Calculated properties

Within HISS, interstitial H in amorphous In-Ti oxide (In:Ti = 5:1) (remark: a learned potential made the glass; the activation energy is too high, to judge by measurements on In-Ga-Zn oxides) is found to have a std. dev. over samples of the long-range hopping barrier from the deepest site, charge +1 of 0.19 eV.
H at an interstitial site in amorphous In-Ga-Zn oxide (In:Ga:Zn = 10:1:1 at. ratio) was studied in HSE06 (relaxed in HSE06) (remark: a learned potential made the glass; the activation energy is too high, to judge by measurements), where its std. dev. over samples of the long-range hopping barrier from the deepest site, charge +1 equals 0.15 eV.